First-principles data

LAK + Landauer transport run on Sn at the Σ5 (310)[001] symmetric tilt grain boundary in fcc Rh, substituting for Rh, 1.09 solute atoms per nm² (remark: the same calculation in r2SCAN missed its lab check on pure metals' clean boundaries; may not be converged) finished: RA_doped − RA_clean = 0.013 fΩ m², RA = 0.516 fΩ m², electron reflection coefficient R (mean) = 55.1 %, Landauer–Büttiker conductance per unit area = 1.069 ×10¹⁵ S/m²
r2SCAN + Landauer transport run on Ti substituting for Ru at the Σ5 (310)[001] symmetric tilt grain boundary in CsCl-type RuAl, 3.55 solute atoms per nm² (remark: this method missed its lab check on pure metals' clean boundaries; may not be converged) finished: RA_doped − RA_clean = 0.3 fΩ m², RA = 2.70 fΩ m², electron reflection coefficient R (mean) = 77.9 %, Landauer–Büttiker conductance per unit area = 0.2889 ×10¹⁵ S/m²